Simulation summary

* Hf2As3 (P4/nmm), (001) surface: r²SCAN γ_surf 0.7 J m-2
* LuCu2ScS4 (P3m1), (11-20) surface: r²SCAN γ_surf 0.8 J m-2
* cubic Co2LiSi (Fm-3m, #225), (210) facet, spin-paired calculation: r²SCAN γ_surf 2.4 J m-2
* hexagonal GaP (P63/mmc, #194), (10-13) facet: r²SCAN (remark: perhaps lowered by a distortion) γ_surf 0.1 J m-2 [observed: GaP (zinc-blende, F-43m): surface energy 1.9 J/m² ((110) face)]
* Ag2HgBr4 (Cmmm), (221) surface: r²SCAN+rVV10 γ_surf 0.3 J m-2
* monoclinic AgCuP4 (Pc, #7), (010) facet: r²SCAN γ_surf 0.9 J m-2
* monoclinic ordered IrSb2.5As0.5 (C2/m, #12), (011) facet: r²SCAN γ_surf 1.1 J m-2
* rhombohedral PtPdOs2Zr2Hf2Sb4 (R3m, #160), (0001) facet: r²SCAN (remark: may be polar) γ_surf 1.7 J m-2